Calculated properties

We ran G0W0 from r2SCAN on Mg₃VO₄ (space group Pm-3m, cubic) (start: r²SCAN) and found that its G₀W₀(r²SCAN) bandgap is 2.97 eV, its minimum spin-conserving direct band gap (r2SCAN+G0W0) is 3.47 eV, its energy separation between spin-up and spin-down conduction band edges from one-shot GW on r2SCAN is 0.00 eV and its valence band edge spin splitting (G0W0 on r2SCAN) is 0.00 eV.

We ran r2SCAN on potassium yttrium tetrafluoride (space group P4/mmm, tetragonal) and found that its calculated density is 3.73 g/cc, its ΔE vs. competing phases is 23 meV per atom and its cohesive energy is 5.41 eV/atom. When KYF4 (trigonal, P31) is measured, the density is 3.49 g/cm³ (300 K).

We ran r2SCAN on Li₂LuYFe₂H₁₂ (space group P-4m2, tetragonal) and found that its net magnetization is 0.00 μB/atom.

We ran r2SCAN on a Fe₅CoB₂(001) slab (space group Pmmm, orthorhombic) and found that its surface energy σ is 2.72 J/m².

When the (110) surface of NF3 (space group P213) is calculated with r2SCAN+rVV10, the E_vac − E_VBM is 8.90 eV.

When Gd₂CuTiO₆ (space group P2₁/c, monoclinic) is calculated with r2SCAN+U (remark: without LO-TO splitting), the highest phonon wavenumber at q = 0 (without LO–TO splitting) is 695 cm⁻¹.

We ran r2SCAN on Mn3As (space group I-4) and found that its K0 is 66 GPa.

When In₂GaAlSiTe₄ (space group P1, triclinic) is calculated with HSE06, the calculated Eg is 1.95 eV.

When HfSn₂O₆ (space group P4₂/mnm, tetragonal) (temperature: 300) is calculated with Boltzmann equation in PET-MAD, on a structure that the potential relaxed and DFT didn't, the mean LTC at 300 K (phonon Boltzmann equation, machine-learned force field) is 25.30 W/m·K, the phonon thermal conductivity in the direction of highest conductivity at 300 K from Boltzmann transport calculations with an ML potential is 26.61 W/m·K, the smallest principal value of the MLIP-based BTE lattice thermal conductivity tensor at 300 K is 24.65 W/m·K, the ratio of largest to smallest principal lattice thermal conductivity at 300 K from the phonon Boltzmann equation with a machine-learnt potential is 1.08, the isotropic average of κl at 300 K in the absence of isotopic disorder (MLFF-based Boltzmann transport calculation) is 26.01 W/m·K and the average phonon broadening relative to mode frequency at 300 K from the BTE with a machine-learning force field is 0.89 %.

When Ta7Ir6B8 (space group P6/m) is calculated with r2SCAN, the net magnetization is 0.00 μB/atom.

When Ba₂CuUO₆ (space group I4/m, tetragonal) is calculated with r2SCAN+U, the net magnetization is 0.00 μB/atom.

We ran r2SCAN on NiPtAl2Si2 (space group P-4m2) and found that its absolute reflectance anisotropy between polarizations at 800 nm is 3 points.